First-principles data

With DFT-PBEsol, we obtain for TiVFeCo (F-43m, cubic) ((001) plane strained biaxially by -1.6%) a DOS near EF (about ±0.2 eV) of 0.990 states/eV per atom, a mean Fermi speed of 2.289 10⁵ m/s, a spin polarisation in the vicinity of the Fermi level of 51.65 %, a largest local spin magnetic moment μ_spin of 1.009 μ_B, an energy difference ΔE with respect to the unstrained lattice of 6.017 meV per atom and a half-trace of the in-plane stress tensor (compression negative) of -4.446 GPa.

With DFT-PBEsol, we obtain for MgAu2Ga (Fm-3m, cubic) (ε_biax = +2.4% in the (001) plane, all other strains zero) a DOS near EF (about ±0.2 eV) of 0.302 states/eV per atom, a mean Fermi speed of 10.45 10⁵ m/s and a half-trace of the in-plane stress tensor (compression negative) of 4.205 GPa.